First-principles data

DFT (r2SCAN) gives Pt dissolved in zirconium monocarbide (space group Fm-3m, #225) (rich limits set by the pure elements or spontaneous vacancies, ignoring other compounds) (remark: this method missed its lab check) a Q (V_C mechanism, equilibrium, Zr-rich, from the most stable site) of 3.29 eV and a C-rich equilibrium activation enthalpy of diffusion via V_C, with its most stable site as the zero of energy of 4.65 eV.
RPBE on r2SCAN geometries gives In dissolved in hafnium monocarbide (space group Fm-3m, #225) (rich limits set by the pure elements or spontaneous vacancies, ignoring other compounds) (remark: the same calculation in r2SCAN missed its lab check) a Q (V_C mechanism, equilibrium, Hf-rich, from the most stable site) of 3.44 eV and a C-rich equilibrium activation enthalpy of diffusion via V_C, with its most stable site as the zero of energy of 6.80 eV.